Simulation summary

inverse perovskite LiBaF3 by r²SCAN → static dielectric constant 13.0; vs experiment: static permittivity = 11.71 (cubic)
51R-SiC by r²SCAN → static dielectric constant 9.9; vs experiment: SiC (4H, P63mc): static permittivity = 9.76
In1 Se2 in C2/m, monoclinic by r2SCAN and r2SCAN+rVV10 → static dielectric constant 14.2
Mn2TiO6 in P-31m by r2SCAN+U and HSE06 → static dielectric constant 43.6
TlInS2 in R-3m by r²SCAN → static dielectric constant 40.3; vs experiment: TlInS2 (C2/c): static permittivity = 16 (single crystal, along c, approximate, weakly dependent on temperature and frequency)
RhTe6I3 in R-3c by r2SCAN and r2SCAN+rVV10 → static dielectric constant 23.6
Ca1 In2 Te4 in Cccm, orthorhombic by r2SCAN and r2SCAN+rVV10 → static dielectric constant 16.3
Dy2 Mo2 O7 in I41/a, tetragonal by r2SCAN+U and HSE06 → static dielectric constant 31.6
ZnNiFeF6 in P42nm by r2SCAN+U and HSE06 → static dielectric constant 6.2
Ag5VS4F2 in Amm2 by r²SCAN → static dielectric constant 16.6
Ca3 Cu2 O6 Sr1 in Cm, monoclinic by r2SCAN and HSE06 → static dielectric constant 12.9
MnVF5 in C2/c by r2SCAN+U and HSE06 → static dielectric constant 8.6
tetragonal BaC2 in I4/mmm by r²SCAN → static dielectric constant 10.7
rhombohedral perovskite LaCuO3 by PBEsol+U → static dielectric constant 48.6
Ca1 Ga2 Te4 in I422, tetragonal by r2SCAN and r2SCAN+rVV10 → static dielectric constant 16.6
Ba2 Cl7 Er1 in P21/c, monoclinic by r2SCAN and r2SCAN+rVV10 → static dielectric constant 8.7